B3LYP run on wulfenite (PbMoO4) in I41/a, (001) surface, 6.0 Å film finished: electron affinity χ = 3.47 eV